First-principles data

Task: estimate the r2SCAN shifted to the HSE06 gap result for VKF$_{6}$ (R$\bar{3}$).
Answer: index of refraction at 589 nm for light polarized perpendicular to the c-axis 1.70 and refractive index at 589 nm for light polarized along c 1.71